{"compound": "F absorbed interstitially just under the (110) surface of W", "system": "most favorable subsurface site in the 2.15–4.3 Å depth range for the most weakly adsorbed atom at a coverage of 10.5 F atoms per nm² (6 per supercell), the rest left on the surface", "method": "rev-vdW-DF2", "F height above the topmost atoms of the clean surface [Å]": -3.59, "closest fluorine–tungsten contact distance [Å]": 2.06, "d(F–F) to the nearest other atom of the adlayer [Å]": 5.31, "QTAIM charge of F [e]": -0.83}
{"compound": "F at a subsurface interstitial site of the Ni/Si-terminated NiSi(010) surface", "system": "axis convention b < a < c, 10.4 F atoms per nm² (6 per cell), most weakly bound atom in the most stable subsurface site at 2.15–4.3 Å, other atoms of the layer left on the surface", "method": "rev-vdW-DF2", "remark": "a whole plane shifted sideways, so it may depend on the slab's size; metastable, as a structure with a displaced host atom lies lower", "F height above the topmost atoms of the clean surface [Å]": -2.32, "closest fluorine–silicon contact distance [Å]": 1.68, "closest fluorine–nickel contact distance [Å]": 2.10, "d(F–F) to the nearest other atom of the adlayer [Å]": 4.25, "QTAIM charge of F [e]": -0.91}